First-principles data

Within TASK, a dangling bond on a Si atom bonded to three N, with Br added, near the interface of SiO₂ on Si₃N₄ (within non-crystalline Si₃N₄, 6.8 Å from interface no. 1) (remark: one site in one model; a metastable level in HSE06; the glass itself may hold the carrier; a lower structure may be missing; the passivant doesn't stay bonded at the defect; the defect moves or rebonds away from this site; a nearby site is lower; a lower state of another sort isn't counted; its rebonding leaves an atom further out short of a bond; the same calculation in HSE06 missed its lab check) is found to have a thermodynamic transition level ε(+2/+1) relative to the valence band maximum of amorphous Si₃N₄ of 0.64 eV.